Calculated properties

According to DFT-r2SCAN, BaSm₂PdO₅ (Pnma) has a volumetric mass density of 7.62 g/cm3.
At the DFT-r2SCAN level, Si₁₃As₉ (P2/m) shows a volumetric mass density of 3.08 g/cm3, an E_hull (compound itself excluded from the hull) of 29 meV/atom and a cohesion energy of 4.01 eV/atom.
At the vdW-DF3-opt2 level, zinc blende calcium sulfide shows a volumetric mass density of 1.97 g/cm3. Measurements on CaS (oldhamite, cubic, Fm-3m) find a density of 2.59 g/cm³.
At the DFT-r2SCAN level, Zn2NCl (Pna21) shows a volumetric mass density of 4.44 g/cm3, an E_hull (compound itself excluded from the hull) of -109 meV/atom and a cohesion energy of 2.90 eV/atom.
According to r²SCAN+rVV10, InGaGeAs₂ (Imm2) has a volumetric mass density of 5.47 g/cm3, an E_hull (compound itself excluded from the hull) of 57 meV/atom and a cohesion energy of 3.44 eV/atom.
At the r²SCAN+rVV10 level, CsSr₂As (R3̄m) shows a volumetric mass density of 2.89 g/cm3, an E_hull (compound itself excluded from the hull) of 126 meV/atom, a cohesion energy of 2.67 eV/atom and a D(E_F) of 0.50 per eV per atom.
According to DFT-PBEsol, BeAl2Se4 (Fd-3m) has a volumetric mass density of 4.66 g/cm3 and an E_hull (compound itself excluded from the hull) of 27 meV/atom.
According to DFT-r2SCAN, MnBe₂ (P6₃/mmc) has a volumetric mass density of 4.32 g/cm3, an E_hull (compound itself excluded from the hull) of -116 meV/atom, a cohesion energy of 3.85 eV/atom and a D(E_F) of 0.19 per eV per atom. When it is measured, the density is 4.494 g/cm³ (X-ray density).
At the r²SCAN+rVV10 level, HgAsP (R3m) shows a volumetric mass density of 6.85 g/cm3, an E_hull (compound itself excluded from the hull) of 63 meV/atom and a cohesion energy of 2.39 eV/atom.
At the DFT-r2SCAN level, Pd₂Ga (Pnma) shows a volumetric mass density of 10.71 g/cm3, an E_hull (compound itself excluded from the hull) of -35 meV/atom, a cohesion energy of 4.32 eV/atom and a D(E_F) of 0.40 per eV per atom.
According to r²SCAN+rVV10, Ba6O5 (P4/mmm) has a volumetric mass density of 5.88 g/cm3, an E_hull (compound itself excluded from the hull) of 46 meV/atom, a cohesion energy of 5.04 eV/atom and a D(E_F) of 0.31 per eV per atom.
At the DFT-PBEsol level, Nb₅SeS₄ (P6̄m2) shows a volumetric mass density of 7.16 g/cm3, an E_hull (compound itself excluded from the hull) of 62 meV/atom and a D(E_F) of 0.67 per eV per atom.
At the DFT-r2SCAN level, Ru₂BeSi (Fm3̄m) shows a volumetric mass density of 8.63 g/cm3, an E_hull (compound itself excluded from the hull) of -17 meV/atom, a cohesion energy of 5.83 eV/atom and a D(E_F) of 0.63 per eV per atom.
At the DFT-PBEsol level, La₄MgPd (F4̄3m) shows a volumetric mass density of 6.26 g/cm3, an E_hull (compound itself excluded from the hull) of 17 meV/atom and a D(E_F) of 1.09 per eV per atom.
At the DFT-r2SCAN level, cubic BaSnO3 (Pm-3m) shows a volumetric mass density of 7.16 g/cm3, an E_hull (compound itself excluded from the hull) of -36 meV/atom and a cohesion energy of 5.23 eV/atom. When it is measured, the density is 7.24 g/cm³ (cubic, 298 K).
At the r²SCAN+rVV10 level, Sr₃NdO₄ (Pm3̄m) shows a volumetric mass density of 5.94 g/cm3, an E_hull (compound itself excluded from the hull) of 54 meV/atom and a D(E_F) of 0.19 per eV per atom.